First-principles data

Q: What does Boltzmann equation in r2SCAN+rVV10 give for Ag2ZnSiTe4 (I-4) (temperature: 300)?
A: The orientation-averaged phonon thermal conductivity at 300 K from r²SCAN Boltzmann transport calculations is 1.11 W/(m K), the lowest directional κL at 300 K (r2SCAN, phonon BTE) is 1.01 W/(m K), the lattice thermal conductivity anisotropy ratio κ_max/κ_min at 300 K (BTE, r2SCAN) is 1.14 and the average frequency-normalised phonon broadening at 300 K from r2SCAN including dispersion interactions is 3.8 %.

Task: estimate the Boltzmann equation in r2SCAN+rVV10 result for AgCd2InSe4 (I-42m) (temperature: 300, grain: 20).
Answer: orientation-averaged phonon thermal conductivity at 300 K from r²SCAN Boltzmann transport calculations 1.40 W/(m K), lowest directional κL at 300 K (r2SCAN, phonon BTE) 1.38 W/(m K), lattice thermal conductivity anisotropy ratio κ_max/κ_min at 300 K (BTE, r2SCAN) 1.04, average phonon linewidth-to-frequency ratio at 300 K from the Boltzmann transport equation with r2SCAN 3.65 %, ratio of coherence conductivity κc to total lattice thermal conductivity κL at 300 K (BTE with the r2SCAN functional) 8.17 % and direction-averaged lattice thermal conductivity κL for 20 nm grains at 300 K from dispersion-corrected r2SCAN 0.701 W/(m K)

Task: estimate the Boltzmann equation in r2SCAN result for ordered Mg0.5Zn0.5O (Pna2_1) (temperature: 300, grain: 20).
Answer: orientation-averaged phonon thermal conductivity at 300 K from r²SCAN Boltzmann transport calculations 24.97 W/(m K), lowest directional κL at 300 K (r2SCAN, phonon BTE) 23.65 W/(m K), lattice thermal conductivity anisotropy ratio κ_max/κ_min at 300 K (BTE, r2SCAN) 1.14, average phonon linewidth-to-frequency ratio at 300 K from the Boltzmann transport equation with r2SCAN 0.87 %, ratio of coherence conductivity κc to total lattice thermal conductivity κL at 300 K (BTE with the r2SCAN functional) 1.01 % and mean phonon thermal conductivity κph at 300 K and 20 nm grain size calculated with the r2SCAN functional 5.84 W/(m K)

Task: estimate the Boltzmann equation in r2SCAN+rVV10 result for Bi2In2Se5 (P3m1) (temperature: 300, grain: 20).
Answer: orientation-averaged phonon thermal conductivity at 300 K from r²SCAN Boltzmann transport calculations 3.16 W/(m K), lowest directional κL at 300 K (r2SCAN, phonon BTE) 0.53 W/(m K), lattice thermal conductivity anisotropy ratio κ_max/κ_min at 300 K (BTE, r2SCAN) 8.52, average phonon linewidth-to-frequency ratio at 300 K from the Boltzmann transport equation with r2SCAN 2.24 %, ratio of coherence conductivity κc to total lattice thermal conductivity κL at 300 K (BTE with the r2SCAN functional) 3.21 % and direction-averaged lattice thermal conductivity κL for 20 nm grains at 300 K from dispersion-corrected r2SCAN 1.249 W/(m K)

Task: estimate the Boltzmann equation in r2SCAN result for AgZn2InTe4 (I-4) (temperature: 300).
Answer: orientation-averaged phonon thermal conductivity at 300 K from r²SCAN Boltzmann transport calculations 3.77 W/(m K), lowest directional κL at 300 K (r2SCAN) 3.73 W/(m K), r2SCAN anisotropy ratio (max/min) of the lattice thermal conductivity κL at 300 K 1.01, mode-averaged phonon linewidth normalized by frequency at 300 K with the r2SCAN meta-GGA 1.6 % and ratio of coherence conductivity κc to total lattice thermal conductivity κL at 300 K (BTE with the r2SCAN functional) 2.29 %

Task: estimate the Boltzmann equation in r2SCAN+rVV10 result for ordered Cd0.8Zn0.2Se (I-4) (temperature: 300).
Answer: orientation-averaged phonon thermal conductivity at 300 K from r²SCAN Boltzmann transport calculations 4.64 W/(m K), lowest directional κL at 300 K (r2SCAN, phonon BTE) 4.07 W/(m K), lattice thermal conductivity anisotropy ratio κ_max/κ_min at 300 K (BTE, r2SCAN) 1.21, average phonon linewidth-to-frequency ratio at 300 K from the Boltzmann transport equation with r2SCAN 2.41 % and ratio of coherence conductivity κc to total lattice thermal conductivity κL at 300 K (BTE with the r2SCAN functional) 2.75 %

Q: What does Boltzmann equation in r2SCAN+rVV10 give for Ga4GeSb2Te (I-4) (temperature: 300)?
A: The orientation-averaged phonon thermal conductivity at 300 K from r²SCAN Boltzmann transport calculations is 13.36 W/(m K), the lowest directional κL at 300 K (r2SCAN, phonon BTE) is 12.01 W/(m K), the lattice thermal conductivity anisotropy ratio κ_max/κ_min at 300 K (BTE, r2SCAN) is 1.17, the average phonon linewidth-to-frequency ratio at 300 K from the Boltzmann transport equation with r2SCAN is 0.75 % and the ratio of coherence conductivity κc to total lattice thermal conductivity κL at 300 K (BTE with the r2SCAN functional) is 0.65 %.

Task: estimate the Boltzmann equation in r2SCAN result for stannite Cu2HgGeS4 (I-42m).
Answer: orientation-averaged phonon thermal conductivity at 300 K from r²SCAN Boltzmann transport calculations 1.91 W/(m K), lowest directional κL at 300 K (r2SCAN, phonon BTE) 1.18 W/(m K), lattice thermal conductivity anisotropy ratio κ_max/κ_min at 300 K (BTE, r2SCAN) 1.94, average phonon linewidth-to-frequency ratio at 300 K from the Boltzmann transport equation with r2SCAN 3.55 % and ratio of coherence conductivity κc to total lattice thermal conductivity κL at 300 K (BTE with the r2SCAN functional) 6.30 %

Task: estimate the Boltzmann equation in r2SCAN+rVV10 result for NaCuSe2 (P2_1/c) (temperature: 300).
Answer: orientation-averaged phonon thermal conductivity at 300 K from r²SCAN Boltzmann transport calculations 0.81 W/(m K), lowest directional κL at 300 K (r2SCAN, phonon BTE) 0.49 W/(m K), lattice thermal conductivity anisotropy ratio κ_max/κ_min at 300 K (BTE, r2SCAN) 2.03, average phonon linewidth-to-frequency ratio at 300 K from the Boltzmann transport equation with r2SCAN 6.68 % and ratio of coherence conductivity κc to total lattice thermal conductivity κL at 300 K (BTE with the r2SCAN functional) 22.18 %

Task: estimate the Boltzmann equation in r2SCAN result for La2SiP (C2/m) (temperature: 300) (remark: without scattering by electrons; metallic, and in good metals electrons carry most of the heat; the lattice part leaves out scattering by electrons, so may be too high).
Answer: orientation-averaged phonon thermal conductivity at 300 K from r²SCAN Boltzmann transport calculations 6.16 W/(m K), lowest directional κL at 300 K (r2SCAN, phonon BTE) 4.62 W/(m K) and lattice thermal conductivity anisotropy ratio κ_max/κ_min at 300 K (BTE, r2SCAN) 1.73

Task: estimate the Boltzmann equation in r2SCAN result for AgZnGaS3 (C222_1) (temperature: 300).
Answer: orientation-averaged phonon thermal conductivity at 300 K from r²SCAN Boltzmann transport calculations 2.50 W/(m K), lowest directional κL at 300 K (r2SCAN, phonon BTE) 2.15 W/(m K), lattice thermal conductivity anisotropy ratio κ_max/κ_min at 300 K (BTE, r2SCAN) 1.26, average phonon linewidth-to-frequency ratio at 300 K from the Boltzmann transport equation with r2SCAN 2.11 % and ratio of coherence conductivity κc to total lattice thermal conductivity κL at 300 K (BTE with the r2SCAN functional) 5.73 %

Task: estimate the Boltzmann equation in r2SCAN+D4 result for ordered W0.875Mo0.125Se2 (P-6m2).
Answer: orientation-averaged phonon thermal conductivity at 300 K from r²SCAN Boltzmann transport calculations 32.60 W/(m K), average frequency-normalised phonon broadening at 300 K from r2SCAN including dispersion interactions 0.2 %, lowest directional κL at 300 K (r2SCAN, phonon BTE) 2.00 W/(m K) and lattice thermal conductivity anisotropy κ_max/κ_min at 300 K (dispersion-corrected r2SCAN) 23.9

Q: What does Boltzmann equation in r2SCAN give for CuIn3P2S2 (P-4m2) (temperature: 300)?
A: The orientation-averaged phonon thermal conductivity at 300 K from r²SCAN Boltzmann transport calculations is 7.96 W/(m K), the lowest directional κL at 300 K (r2SCAN) is 6.45 W/(m K), the r2SCAN anisotropy ratio (max/min) of the lattice thermal conductivity κL at 300 K is 1.35, the mode-averaged phonon linewidth normalized by frequency at 300 K with the r2SCAN meta-GGA is 1.7 % and the ratio of coherence conductivity κc to total lattice thermal conductivity κL at 300 K (BTE with the r2SCAN functional) is 1.15 %.

Task: estimate the Boltzmann equation in r2SCAN+rVV10 result for ScTe5 (P-1) (temperature: 300) (remark: relaxed again to a b axis 9% shorter than its try's).
Answer: orientation-averaged phonon thermal conductivity at 300 K from r²SCAN Boltzmann transport calculations 0.74 W/(m K), lowest directional κL at 300 K (r2SCAN) 0.51 W/(m K), r2SCAN anisotropy ratio (max/min) of the lattice thermal conductivity κL at 300 K 2.08, mode-averaged phonon linewidth normalized by frequency at 300 K with the r2SCAN meta-GGA 4.0 % and ratio of coherence conductivity κc to total lattice thermal conductivity κL at 300 K (BTE with the r2SCAN functional) 16.37 %

Task: estimate the Boltzmann equation in r2SCAN+rVV10 result for InSiS3 (R-3) (temperature: 300).
Answer: orientation-averaged phonon thermal conductivity at 300 K from r²SCAN Boltzmann transport calculations 5.18 W/(m K), smallest principal value of the lattice thermal conductivity tensor at 300 K from r²SCAN with van der Waals interactions 2.22 W/(m K), lattice thermal conductivity anisotropy ratio κ_max/κ_min at 300 K (BTE, r2SCAN) 3.01, average frequency-normalised phonon broadening at 300 K from r2SCAN including dispersion interactions 1.8 % and ratio of coherence conductivity κc to total lattice thermal conductivity κL at 300 K (BTE with the r2SCAN functional) 2.81 %

Q: What does Boltzmann equation in r2SCAN give for CuZn2InS4 (I-4) (temperature: 300)?
A: The orientation-averaged phonon thermal conductivity at 300 K from r²SCAN Boltzmann transport calculations is 12.55 W/(m K), the lowest directional κL at 300 K (r2SCAN) is 12.3 W/(m K), the lattice thermal conductivity anisotropy ratio κ_max/κ_min at 300 K (BTE, r2SCAN) is 1.03, the average phonon linewidth-to-frequency ratio at 300 K from the Boltzmann transport equation with r2SCAN is 1.78 % and the ratio of coherence conductivity κc to total lattice thermal conductivity κL at 300 K (BTE with the r2SCAN functional) is 1.02 %.